SevenNet-0 (machine-learned potential) predicts that trigonal YOF has a lowest optical phonon at the zone centre (negative if imaginary) of 127.0 cm⁻¹.